Simulation summary

amorphous InGaZnO4 quenched at 3 K/ps, O atom (bonded to 1 In, 2 Ga and 1 Zn at 1.83 to 2.28 Å), pristine, quenched model 5 by LAK on r2SCAN geometries (remark: such values missed their lab check; a learned potential made the glass) → ¹⁷O QCC (C_Q) -3.67 MHz